Task: estimate the rev-vdW-DF2 result for the band of the Si-H stretch of SiH bonded to three Si (2 modes per cell) at the reacting site after the step SiH2Cl2(g) → SiH2Cl* + Cl* (at two bonded surface atoms (bare Si and bare Si)) on otherwise H-covered Si(110) (1.3 nm² cell) (remark: not checked against measurements; the product may have lower forms).
Answer: IR band intensity per simulation cell (electric field along the surface normal) 9.4 km/mol

Task: estimate the r2SCAN+rVV10 result for (ethylcyclopentadienyl)(pyrrolyl)ruthenium adsorbed on clean Cu(111) (0.88 nm² periodic slab model) (remark: a lower, reacted state exists; crowded by its periodic images).
Answer: change in the surface-normal dipole moment per cell on adsorption, positive if its positive end is on the vacuum side 0.85 e Å, adsorbate-induced work function shift -1.74 eV, zero-point energy correction to the adsorption energy -0.01 eV and entropy of adsorption in the harmonic approximation at 250 °C and 1 bar -193 J/(mol K)

Q: What does optB88-vdW//rev-vdW-DF2 give for the elementary step Ir(C2H4)* + * → Ir* + C2H4* on Ir(211) (remark: this method puts whole depositions too far uphill)?
A: The ΔE_r (each adsorbed species calculated separately) is 0.07 eV.

Q: What does DFT (PBEsol) give for a 2-atom Cu cluster on Ag(111) (lowest form found, unreacted with the surface) (remark: the same calculation in r2SCAN+rVV10 missed its lab check)?
A: The binding energy per atom relative to isolated adatoms (positive = bound) is 0.14 eV, the E_detach (one atom to an isolated adatom) is 0.27 eV, the energy per atom above the bulk-metal reference is 1.18 eV and the E_b/n relative to isolated gas-phase atoms (positive = bound) is 2.89 eV.

Task: estimate the r2SCAN+rVV10 result for monoclinic (P21/c) Hf0.5Zr0.5O2 with uncompensated vacancies on 4.69% of the O sites (stress-free, one quasi-random Hf16Zr16O61 cell) (remark: not checked against measurements).
Answer: orientationally averaged static dielectric constant, clamped cell 19.0, direction-averaged optical permittivity 5.43, smallest principal value of ε_r^S (static) 15.6, intermediate principal static dielectric constant at constant strain 19.6 and largest principal static dielectric constant at fixed strain 21.9

Task: estimate the HSE06 (partly with r2SCAN force constants) + T-matrix and Boltzmann transport result for a substitutional O impurity at the As site in c-BAs (charge state +1, off-center O, free-carrier scattering neglected, defect concentration 1×10²⁰ cm⁻³) (remark: the same calculation in r2SCAN missed its lab check on dopants that give free carriers; from a small supercell, whose images affect the defect strongly).
Answer: κ_ph at T = 200 K 142 W m⁻¹ K⁻¹, κ_ph at T = 400 K 87.4 W m⁻¹ K⁻¹ and κ_ph at T = 600 K 69.9 W m⁻¹ K⁻¹

Task: estimate the PBE0-D3(BJ)//ωB97X-D3(BJ) result for gas-phase Nb(NH2)4⁺ production via e⁻ + Nb(NH2)5 → Nb(NH2)4⁺ + NH2 + 2e⁻ (remark: not checked against measurements).
Answer: minimum energy thermochemically required for the reaction at 0 K 8.26 eV

Task: estimate the r2SCAN+rVV10 result for tetragonal P42/nmc Hf0.5Zr0.5O2 with La substituting 6.25% of the cation sites and charge-compensating vacancies on 1.56% of the O sites (coherent with the (111) plane of the polar phase at -2% biaxial strain, in its own most stable orientation, one SQS supercell (Hf15Zr15La2O63)) (remark: the tetragonal cell is distorted, and is tetragonal only on average).
Answer: volume per cation site 34.12 Å³ and mean of the two in-plane normal stresses (positive in tension) -1.9 GPa

Task: estimate the RPBE//rev-vdW-DF2 result for the surface reaction SiH4(ads) → SiH3(ads) + H(ads) on Co/Si-terminated CoSi(100) initially covered with 8.5 Cl adatoms per nm² (periodic surface cell of 1.17 square nanometres) (remark: not checked against measurements; the surface itself rearranges).
Answer: ΔE_r (each adsorbed species calculated separately) 0.97 eV

Task: estimate the rev-vdW-DF2 result for the splitting of surface-bound Al(CH3CH(CH2)CH3)2(Me-amd) into the adsorbates Al(CH3CH(CH2)CH3)2 and Me-amd on CoAl(110) terminated by a mixed Al–Co layer (Me-amd: N,N'-dimethylacetamidinate) (remark: this method puts whole depositions too far uphill; the program warned about an electronic state).
Answer: ΔE_r (each adsorbed species calculated separately) -0.34 eV

Task: estimate the DD-PBE0 + transition-state theory with r2SCAN prefactors result for interstitial H in amorphous InGaZnO4 (cooled at 270 K/ps) (168-atom sample no. 4) (remark: a learned potential made the glass; the activation energy is too high, to judge by measurements; the highest saddle's energy is only estimated).
Answer: activation energy for defect diffusion (charge +1, 100–400 °C) 1.41 eV and log10 D_0 (cm²/s), q = +1, 100–400 °C -1.8

Task: estimate the ωB97M-V//ωB97X-D3(BJ) result for the unimolecular decomposition VH3⁻ → H + VH2⁻ in vacuum (remark: not checked against measurements).
Answer: energy of dissociation at 0 K 3.03 eV

Task: estimate the optB88-vdW//r2SCAN+rVV10 result for the reaction GaCl3 → GaCl2* + Cl* at a full inhibitor layer of butanethiol (bound by BuSH → C4H9S* + ½ H2; 5.9 per nm²) on clean Mo(110) (1.54 nm² periodic slab model) (remark: not checked against measurements; other bonds change too; the inhibitors move aside, over an unknown barrier).
Answer: reaction energy from the separated reactants to the adsorbed products -0.77 eV

Task: estimate the B3LYP-D4/C-PCM result for the first intermediate in the aqueous cleavage of the Si-N bond of Si(NH2)2(OH)-N(SiH3)2 (a cluster model of silicon nitride) by HF with H3O⁺ (3 further explicit waters, etchant at 1 mol/L, its parts already together, associative path; at this point: adduct).
Answer: Si–N(leaving group) distance 1.760 Å, d(Si–F) of the new bond 1.739 Å and angle θ between the newly formed bond and the bond to the leaving group (LG) 95 °

Task: estimate the r2SCAN+rVV10 on r2SCAN geometries result for the recoil ejection of F from the surface of clean TiN(100) surface after addition of 1.4 F/nm² (outward normal impulse on an outermost fluorine atom bound to 1 surface titanium atom, 0.71 nm² simulation cell at 0 K) (remark: not checked against measurements).
Answer: energy cost of removing a neutral fluorine atom with all atomic positions fixed 6.16 eV

Task: estimate the rev-vdW-DF2//r2SCAN+rVV10 result for the reaction O-H* + Ru(EtCp)2 → O-Ru(EtCp)* + EtCpH (Ru(EtCp)2 = bis(ethylcyclopentadienyl)ruthenium) at a full inhibitor layer of (dimethylamino)trimethylsilane (bound by SiMe3(NMe2) + H* → SiC3H9* + C2H7N; 2.8 per nm²) on amorphous SiO2 with 4.1 OH per nm² (1.45 nm² cell) (remark: not checked against measurements; one patch of a glass that a learned potential made; the slab has a lower form).
Answer: reaction energy from the separated reactants to the adsorbed products 2.91 eV and net reaction energy with reactants and products at infinite separation 2.67 eV

Task: estimate the rev-vdW-DF2 result for the dissociation of adsorbed SiHF into adsorbed SiF and adsorbed H on the Si-terminated (021) surface of C49-TiSi2 (indexed with a < c < b) (remark: this method missed its lab check).
Answer: activation energy (E_a) relative to the adsorbed reactant state 0.23 eV

Task: estimate the PBE0-D3(BJ)//ωB97X-D3(BJ) result for gaseous Ru(OH)2 (name: dihydroxoruthenium).
Answer: electronic energy of the triplet state with respect to the quintet state 0.63 eV

Task: estimate the ωB97M-V//ωB97X-D3(BJ) result for the gas-phase ion-pair formation e⁻ + SiH2(NCO) → SiH2⁺ + NCO⁻ + e⁻ (remark: not checked against measurements).
Answer: minimum energy thermochemically required for the reaction at 0 K 9.43 eV

Q: What does DFT (PBEsol) give for S substituting for Sc at the Σ5 (310)[001] symmetric tilt grain boundary in L12 Al3Sc (one solute atom per 1.06 nm²) (remark: not checked against measurements; the solute relaxes over 1 Å off that site)?
A: The E_seg at the most stable segregation site, relative to a substitutional site in bulk Al3Sc (negative if bound) is -1.64 eV.

Task: estimate the scalar-relativistic ωB97M-V result for a two-atom system of uncharged Ne and Br in free space (lowest electronic state found, relative to the separated-atom limit) (remark: not checked against measurements).
Answer: interaction energy at a separation of 0.15 Å 11566.0 eV, interaction energy at a separation of 0.2 Å 6735.7 eV, interaction energy at a separation of 0.25 Å 4285.9 eV, interaction energy at a separation of 0.3 Å 2816.3 eV, interaction energy at a separation of 0.35 Å 1914.5 eV and interaction energy at a separation of 0.4 Å 1344.0 eV

Q: What does BEEF-vdW on rescaled rev-vdW-DF2 geometries give for In in place of one Ru atom 0.8 Å below the stepped Ru(10-15) surface (remark: the same calculation in rev-vdW-DF2 missed its lab check on pure metals)?
A: The In-on-Ru defect formation energy E_f (chemical potentials: gas-phase InH3 − 3/2 H2 for In, elemental solid for Ru) is -3.06 eV and the energy of the impurity at this site relative to the same kind of site 3.9 Å deep (negative means more stable here) is -1.96 eV.

Q: What does PBE0-D3(BJ)//ωB97X-D3(BJ) give for the gas-phase dissociative electron attachment e⁻ + HfCl3(OAc) → HfCl2(OAc)⁻ + Cl (remark: not checked against measurements)?
A: The minimum energy thermochemically required for the reaction at 0 K is 4.21 eV.

Q: What does binary-encounter-Bethe (BEB) theory on Hartree-Fock orbitals with an ωB97M-V threshold give for gaseous Cr(acac)3 (name: tris(acetylacetonato)chromium) (remark: not checked against measurements; its ionization threshold is unsure; Hartree-Fock's electronic state may differ from DFT's)?
A: The ionization rate constant K_iz for Maxwellian electrons at T_e = 2 eV is 1.5e-15 m³/s, the ionization rate constant K_iz for Maxwellian electrons at T_e = 3 eV is 9.4e-15 m³/s, the ionization rate constant K_iz for Maxwellian electrons at T_e = 5 eV is 5.5e-14 m³/s and the ionization rate constant K_iz for Maxwellian electrons at T_e = 10 eV is 2.8e-13 m³/s.

Task: estimate the RPBE ΔSCF on r2SCAN+rVV10 geometries result for an F atom (bonded to Si, and to Al of the surface; one of 2 alike) of intact adsorbed SiF4 on pristine RuAl(110) (areal coverage of 1.00 per square nanometer) (remark: its lab check passed, but had no case like this; partly dissociated, with a bond stretched by over 18%; at best metastable, as a reacted form is lower).
Answer: fluorine 1s electron binding energy below the Fermi level after calibration against a single experimental peak 684.74 eV

Q: What does r2SCAN meta-GGA give for C (Fd-3m) (in uniaxial strain normal to (110), lateral lattice held) (remark: past the first instability in r2SCAN)?
A: The tensile stress (true) at 21% extension is 117.5 GPa, the tensile stress (true) at 24% extension is 118.7 GPa, the tensile stress (true) at 27% extension is 117.2 GPa and the tensile stress (true) at 30% extension is 112.7 GPa.

Task: estimate the r2SCAN + Boltzmann transport result for L12 ScPd3 (Pm-3m) (remark: this method missed its lab check).
Answer: ρ_ph(295 K) 11.1 uOhm cm, ρ_ph(373 K) 14.0 uOhm cm and ρ_ph(673 K) 23.4 uOhm cm

Task: estimate the r2SCAN+rVV10 result for the reaction Si-CH3 + H2O → Si-OH + CH4 of one molecule with one Si-CH3 bond in a-SiCN:H (39 at.% H, Si36N22C28H54) (product state for one representative 1.87 Å Si–C bond, attacked Si initially coordinated by 2 N and 2 C, leaving C by 3 H and 1 Si at 110°, 111° and 113° to that bond) (remark: the glass is a bond-switching model).
Answer: q_Bader(attacked Si) 3.05 e and Bader charge on the O atom of the molecule -1.44 e

Q: What does DFT-LDA give for GaN (wurtzite), Zn content 12.5% and Ti content 12.5% of cation sites (zero external stress, random alloy modelled by one Ga36Zn6Ti6N48 SQS, no domain walls) (remark: the same calculation in r2SCAN+rVV10 missed its lab check)?
A: The piezoelectric modulus d33 is 4.7 pm/V, the piezoelectric modulus d31 is -2.2 pm/V, the piezoelectric modulus d15 is -3.2 pm/V and the effective d33,f of a film clamped by its substrate, along c is 3.15 pm/V.

Task: estimate the r2SCAN+rVV10 result for a free-standing HfO2 slab (parent phase: tetragonal P42/nmc, orientation: (110), cation layers: 6) (Miller indices referred to a 3.6 × 3.6 × 5.2 Å cell, 4 H2O adsorbed per 26 Å² surface cell on each side) (remark: not checked against measurements; some molecules are loosely bound and turn easily; the bare film was held to its symmetry; sensitive to the arrangement of H).
Answer: shift in bulk-based ionization potential from the bare-slab value (averaged over both surfaces) -1.69 eV

Q: What does scalar-relativistic r2SCAN give for a two-atom system of uncharged Y and Xe in free space (lowest electronic state found, unrestricted calculation)?
A: The mean-square total spin ⟨S²⟩ at a distance of 0.8 Å is 0.75, the mean-square total spin ⟨S²⟩ at a distance of 0.9 Å is 0.75, the mean-square total spin ⟨S²⟩ at a distance of 1 Å is 0.75, the mean-square total spin ⟨S²⟩ at a distance of 1.1 Å is 0.75, the mean-square total spin ⟨S²⟩ at a distance of 1.2 Å is 0.75 and the mean-square total spin ⟨S²⟩ at a distance of 1.3 Å is 0.84.

Task: estimate the ωB97M-V//ωB97X-D3(BJ) result for gaseous MoMe⁺ (cation of: methylmolybdenum).
Answer: multiplicity of the most stable spin state 5